Simulation summary

- HfTi₃Se₆S₂, atomically thin sheet, on the lattice of HfSn3Se6S2: PBEsol (remark: doubtful: the gap is so narrow that the bands may be inverted) hole effective mass (harmonic mean over directions) 0.116 mₑ
- YGaAl₄N₆ in Cm, monoclinic, +4.5% biaxial strain in the (100) plane: PBE hole effective mass (harmonic mean over directions) 1.331 mₑ
- Cs₂Pb₂Cl₃I₃ in Pmm2, orthorhombic, at 1.5 GPa: PBEsol hole effective mass (harmonic mean over directions) 0.233 mₑ
- InBAl₂N₄ in P3m1, trigonal: r2SCAN hole effective mass (harmonic mean over directions) 0.704 mₑ